First-principles data

Ag3CuAl2 [Pm] by HSE06 hybrid DFT (remark: doubtful: it includes the strain energy of another functional's geometry) => formation energy per atom -0.06 eV per atom
Cs₂HgClBr₃ [Immm] by PET-OMAD-S (machine-learned potential) => G_VRH 6.23 GPa, modulus of elasticity (Hill average) 16.55 GPa, VRH Poisson's ratio 0.328, aggregate compressional wave velocity VP 2.271 km/s, speed of sound (shear waves, polycrystal) 1.149 km/s, elastic-constant Debye temperature TD 114.8 K
rhombohedral perovskite potassium niobate, +1% (101̄0) biaxial strain by PET-OMat-S (machine-learned potential) => E_strain 0.255 meV per atom, average in-plane normal stress (+ tensile, − compressive) 0.801 GPa
ZrScAg₂Ga₂ [C2/m] by r2SCAN meta-GGA => volume 18.4 Å³/atom
BaCdOSe [P6₃mc] by r2SCAN meta-GGA => unit-cell parameter a 4.308 Å, c 12.67 Å, calculated density 5.620 g cm⁻³, average nearest-neighbor distance 2.379 Å, min. Cd–1NN distance 2.126 Å, first-shell Cd bond distance (max.) 2.126 Å
BaCu₂Al [C2/m] by r²SCAN+D3(BJ)-ATM (remark: doubtful: the k-mesh, or the interpolation on it, may be too coarse) => density of states within about 0.4 eV of the Fermi energy 0.576 states/eV per atom
Ba₂Ag₂O₃ [C2/m] by RS-DDH => theoretical bandgap 3.77 eV
PbCaS₂ [R3̄m] by MACE-MPA-0 (machine-learned potential) => volume 25.3 Å³/atom